Simulation summary

Li₂MnN₂ in #164 was studied in HSE06, where its calculated Eg equals 2.17 eV.
ZnBe₃Te₄ in #115 was studied in HSE06, where its calculated Eg equals 2.65 eV.
Within an optimally tuned hybrid with spin-orbit coupling, Li₂GeWO₆ in #146 is found to have a calculated Eg of 5.07 eV.
Within r2SCAN, Rb₂Na₂ZnP₂ in #166 is found to have a calculated Eg of 1.17 eV.